Formula; Space group; Case; Functional; Density of states N(E) averaged over approximately EF ± 0.4 eV [states/eV per atom]
InBi; P4/nmm; Zr substituting for In, 1 in 16; r2SCAN; 0.412